Simulation summary

PET-OMat-S (machine-learned potential) run on TaWRh6 in P4/mmm, tetragonal finished: Voigt–Reuss–Hill shear modulus = 148.3 GPa, Young's modulus (Voigt–Reuss–Hill average) = 374.0 GPa, C11 = 401.2 GPa, C12 = 191.4 GPa, C13 = 190.6 GPa, C33 = 401.6 GPa
MACE-MPA-0 (machine-learned potential) run on Zn3Sb2P4 in P-43m, cubic finished: Voigt–Reuss–Hill shear modulus = 7.48 GPa, Young's modulus (Voigt–Reuss–Hill average) = 21.42 GPa, C11 = 71.29 GPa, C12 = 43.61 GPa, C44 = 4.82 GPa, Poisson's ratio from the Hill-averaged bulk and shear moduli = 0.432
PET-OMat-S (machine-learned potential) run on AgLiS in Cmcm, orthorhombic (remark: doubtful: it relaxed to a cell whose proportions differ from the given one's by over 8%) finished: Voigt–Reuss–Hill shear modulus = 9.64 GPa, Young's modulus (Voigt–Reuss–Hill average) = 24.83 GPa, Poisson's ratio from the Hill-averaged bulk and shear moduli = 0.288, polycrystalline longitudinal sound velocity = 2.838 km s⁻¹, isotropic aggregate V_S = 1.547 km s⁻¹, θ_D from elastic constants = 188.7 K
DFT-LDA run on rock-salt GeS in Fm-3m finished: Voigt–Reuss–Hill shear modulus = 57.82 GPa, Young's modulus (Voigt–Reuss–Hill average) = 139.1 GPa, C11 = 216.2 GPa, C12 = 8.75 GPa, C44 = 38.27 GPa, Poisson's ratio from the Hill-averaged bulk and shear moduli = 0.203
SevenNet-l3i5 (machine-learned potential) run on Zr3Mo3GaSn in R3, rhombohedral finished: Voigt–Reuss–Hill shear modulus = 53.65 GPa, Young's modulus (Voigt–Reuss–Hill average) = 143.9 GPa, C11 = 212.7 GPa, C12 = 109.9 GPa, C13 = 122.8 GPa, C33 = 223.4 GPa
revPBE run on GaBP2 in P-4m2, tetragonal finished: Voigt–Reuss–Hill shear modulus = 77.77 GPa, Young's modulus (Voigt–Reuss–Hill average) = 185.4 GPa, C11 = 210.4 GPa, C12 = 24.01 GPa, C13 = 57.58 GPa
MACE-MPA-0 (machine-learned potential) run on Na6BiAs in P4/mmm, tetragonal finished: Voigt–Reuss–Hill shear modulus = 9.56 GPa, Young's modulus (Voigt–Reuss–Hill average) = 24.89 GPa, C11 = 45.46 GPa, C12 = 1.68 GPa, C13 = 18.90 GPa, C33 = 21.58 GPa
DFT (PBE) run on inverse spinel Cd2SnO4 in Imma finished: Voigt–Reuss–Hill shear modulus = 38.73 GPa, Young's modulus (Voigt–Reuss–Hill average) = 104.5 GPa, total-energy difference E − E_Pbam = -0.310 meV/atom, Poisson's ratio from the Hill-averaged bulk and shear moduli = 0.349, polycrystalline longitudinal sound velocity = 5.040 km s⁻¹
PET-OMat-S (machine-learned potential) run on NiHgZn2 in P4/mmm finished: Voigt–Reuss–Hill shear modulus = 11.60 GPa, Young's modulus (Voigt–Reuss–Hill average) = 32.63 GPa, C11 = 96.08 GPa, C12 = 56.43 GPa, C13 = 43.22 GPa, C33 = 64.19 GPa
SevenNet-l3i5 (machine-learned potential) run on Nb4BPTe2 in P-3m1, trigonal finished: Voigt–Reuss–Hill shear modulus = 36.05 GPa, Young's modulus (Voigt–Reuss–Hill average) = 99.06 GPa, C11 = 153.4 GPa, C12 = 91.58 GPa, C13 = 132.7 GPa, C33 = 245.3 GPa
PET-MAD-S 1.6 (machine-learned potential) run on In3NP2 in P3m1, trigonal finished: Voigt–Reuss–Hill shear modulus = 34.11 GPa, Young's modulus (Voigt–Reuss–Hill average) = 89.53 GPa, C11 = 129.9 GPa, C12 = 54.38 GPa, C13 = 47.74 GPa, C33 = 158.2 GPa
PET-MAD-S 1.6 (machine-learned potential) run on InNbO2S2 in Cmmm, orthorhombic finished: Voigt–Reuss–Hill shear modulus = 52.37 GPa, Young's modulus (Voigt–Reuss–Hill average) = 137.8 GPa, Poisson's ratio from the Hill-averaged bulk and shear moduli = 0.316, polycrystalline longitudinal sound velocity = 6.182 km s⁻¹, isotropic aggregate V_S = 3.208 km s⁻¹, θ_D from elastic constants = 419.7 K